Simulation summary

## gas-phase ligand exchange Pt(CH3)3Cp + Si2H6 → PtH(CH3)2Cp + CH3SiH2SiH3
ωB97X-D3(BJ) results
length of the new platinum–hydrogen bond in the first reaction product: 1.54 Å
Pt-H Mayer BO (bond formed, product 1): 0.86
Hirshfeld charge of Pt in the first product: 0.42 e
length of the new silicon–carbon bond in the second reaction product: 1.88 Å
Mayer bond index for the Si-C bond formed in the second product: 1.11
Hirshfeld charge of the reaction-site Si atom in the second product: 0.23 e